[PBEsol + SOC + Landauer transport] Cl impurity at the fcc Ir Σ9 (114)[1-10] symmetric tilt GB, occupying Ir lattice sites, 3.19 solutes per nm² (remark: the same calculation in r2SCAN missed its lab check on pure metals' clean boundaries; a lower structure may exist; may not be converged): specific resistance added to the clean boundary's = 0.187 fΩ m², specific resistance = 0.772 fΩ m², mean electron reflection probability = 60.1 %, Landauer conductance per area = 0.7783 ×10¹⁵ S/m²